Simulation summary

With WC, we obtain for the neutral V_Si defect (site 1 of 3) in calcium rhodium aluminum silicide Ca2Rh3AlSi4 in P-4m2 (30-atom simulation cell, with respect to the elemental phases) (remark: doubtful: it includes the strain energy of another functional's geometry) a formation energy of 1.76 eV. With r2SCAN+D3(BJ), we obtain for the neutral Sn_Ga defect in indium gallium tin oxide In2Ga2SnO8 in C2/m (39-atom simulation cell, with respect to the elemental phases) a formation energy of 1.70 eV. Calculations on the neutral Vac_Rh defect (next to 10 Rh and 2 V) in V-Rh compound VRh7 in Fm-3m (32-atom cell, Rh-rich growth conditions) with r²SCAN (remark: doubtful) yield a formation energy of 2.18 eV. With HSE, we obtain for the neutral V_P defect (next to 4 Ga) in InGa3P2As2 in Amm2 (32-atom simulation cell, with respect to the elemental phases) (remark: doubtful: it includes the strain energy of another functional's geometry) a formation energy of 3.87 eV. Calculations on a neutral B interstitial in ScZrCu10 in Pmmm (24-atom cell, from the pure elements) with GGA-PBEsol yield a formation energy of 0.38 eV. With HSE, we obtain for a neutral Zn vacancy (5-fold site) in Ca2Cu4Zn3Al in P-4m2 (30-atom cell, from the pure elements) (remark: doubtful: it includes the strain energy of another functional's geometry) a formation energy of 0.63 eV. With GGA-PBEsol, we obtain for the neutral Ru_Al defect (8-fold site) in Ru-Co-Ni-Al compound Ru3CoNi2Al6 in I4/mmm (24-atom simulation cell, with respect to the elemental phases) a formation energy of 2.83 eV. Calculations on the neutral V_S defect in lithium lutetium sulfide LiLuS2 in R-3m (28-atom simulation cell, with respect to the elemental phases) with r²SCAN yield a formation energy of 5.14 eV. Calculations on the neutral V_S defect (site 1 of 4) in titanium tungsten molybdenum sulfide Ti2WMoS8 in Imm2 (24-atom simulation cell, with respect to the elemental phases) with r2SCAN+rVV10 (remark: doubtful: it includes the strain energy of another functional's geometry) yield a formation energy of 3.68 eV. With MS-B86bl, we obtain for the neutral V_As defect (site 1 of 2) in In7P2As2Sb3 in P1 (28-atom simulation cell, with respect to the elemental phases) (remark: doubtful: it includes the strain energy of another functional's geometry) a formation energy of 2.36 eV. Calculations on the neutral V_Cd defect in cubic CsCdCl3 in Pm-3m (40-atom simulation cell, with respect to the elemental phases) with MACE-MPA-0 (machine-learned potential) yield a formation energy of 4.09 eV. With r²SCAN, we obtain for the neutral V_Ge defect (site 8 of 8) in Sn3Ge8Si in Cm (36-atom simulation cell, with respect to the elemental phases) a formation energy of 1.59 eV.